DFT results

MnRu4Ga3 (R-3m, No. 166) was studied in PBEsol (remark: not the ground state), where its formation enthalpy equals -0.27 eV per atom.

Within r2SCAN, YSbO4 (I41/a) is found to have a formation enthalpy of -2.58 eV per atom.